Calculated properties

| compound | symmetry | system | theory | result |
|---|---|---|---|---|
| intermetallic Y3Ru2Zn4 | C2/m | - | PET-OMat-S (machine-learned potential) | volume 19.8 Å³/atom |
| intermetallic TiNiCo2 | P4/mmm | - | PBEsol+DMFT | largest lasting moment of a d shell in the paramagnet 0.360 μB; largest instantaneous moment of a d shell 1.616 μB; mass enhancement of the quasiparticles 1.637 |
| CuEuSF | P4/nmm | uniaxial strain ε = +2% along [001] | r2SCAN | largest spin moment on one atom 6.565 μB; energy relative to the unstrained cell 1.329 meV/atom; uniaxial stress, positive in tension 1.526 GPa |
| RaMoF6 (radium molybdenum fluoride) | R-3m | biaxially strained by +2% in the (11-20) plane | r2SCAN | largest spin moment on one atom 1.707 μB; mean in-plane stress, positive in tension 1.512 GPa |